First-principles data

* Zn4S3Se (space group Pmm2): SOGGA ε_s 9
* Ga2AlP3 (space group P3m1, trigonal), -1% biaxial strain parallel to (0001): PBEsol+D3(BJ) average volume per atom 20 Å³ per atom
* Cu5SbTe2 (space group I4/mmm, tetragonal), in the unit cell of Ni5SbTe2: HSE06 calculated bandgap 0.0 eV
* LaCu2Ga3 (space group P6/mmm): OFR2 density of states within about 0.2 eV of the Fermi energy 0.291 states/eV per atom
* Ta4Nb3 (space group P6/mmm): r²SCAN min. optical phonon freq. at Γ (imag. as negative) 75.92 cm⁻¹
* TaCu3 (space group Fm-3m, cubic): rSCAN ΔH_f 0.1 eV per atom
* W3Rh5 (space group Amm2), at 6 GPa: PBEsol min. optical phonon freq. at Γ (imag. as negative) 105.2 cm⁻¹
* Ca4PCl5 (space group C2/m, monoclinic): PBEsol mean first-shell distance ⟨R⟩ for the Cl site 2.800 angstrom
* GaPbO3 (space group P-31m, trigonal): MACE-MPA-0 (machine-learned potential) min. optical phonon freq. at Γ (imag. as negative) -99.03 cm⁻¹
* Zr2VSi2Ge (space group Cmmm): HSE06 (remark: without LO-TO splitting) maximum zone-center phonon frequency (no LO-TO splitting) 390 cm⁻¹
* NbCo2Zn (space group Fm-3m, cubic), -1.2% biaxial strain parallel to (001): LDA magnetization M 0.0 μB per atom
* Ru6Zn2SiGe3 (space group I4mm, tetragonal): PBEsol v_t (polycrystal) 2.908 km/s, Debye temperature (elastic) 410.9 K
* LaHTe2 (space group P2_1/m, monoclinic): PBEsol ΔH_f -0.9 eV per atom
* full-Heusler TiRu2Ge, sheared by +5.4% between the [110] and [001] axes: HSE06 (remark: without LO-TO splitting) maximum zone-center phonon frequency (no LO-TO splitting) 282 cm⁻¹
* AgSc2BiSe2 (space group I-4m2, tetragonal): MS0 average volume per atom 31 Å³ per atom
* CuIr3 (space group Cmmm, orthorhombic): PET-MAD-S 1.6 (machine-learned potential) (remark: without LO-TO splitting) maximum zone-center phonon frequency (no LO-TO splitting) 214 cm⁻¹
* KLiMg3O4 (space group Cm, monoclinic): HSE06 average volume per atom 12 Å³ per atom
* K2NiF4-type rubidium tetrafluorozincate: r²SCAN min. optical phonon freq. at Γ (imag. as negative) 78.80 cm⁻¹
* Y2CoSn3 (space group Cm, monoclinic): r²SCAN+rVV10 ΔH_f -0.5 eV per atom
* AuPb (space group P2_1/m, monoclinic): r²SCAN average volume per atom 24 Å³ per atom
* BaSrLuAsO6 (space group F-43m, cubic): BLYP average volume per atom 14 Å³ per atom
* Mg2PbZnSe4 (space group I-42m, tetragonal), in the unit cell of Mg2HgZnSe4: HISS+SOC min. optical phonon freq. at Γ (imag. as negative) 25.45 cm⁻¹
* CsHI2 (space group I4/mcm, tetragonal): rSCAN ΔH_f -1.0 eV per atom
* In2Ga4AsP3Sb2 (space group C2, monoclinic), in the unit cell of In2Al4AsP3Sb2: PET-OMat-S+D3(BJ) (machine-learned potential) min. optical phonon freq. at Γ (imag. as negative) 39.96 cm⁻¹